1. surface reaction N2H4(ads) → NH2NH(ads) + H(ads) on Cp-covered Ru(0001) (1.9 Cp nm⁻²), simulation cell of 1.59 nm² in the surface plane: r²SCAN+rVV10//rev-vdW-DF2 (remark: the same calculation in rev-vdW-DF2 missed its lab check on clean surfaces' barriers) activation barrier from the adsorbed reactant 0.88 eV, reverse activation barrier from the separately adsorbed products 1.78 eV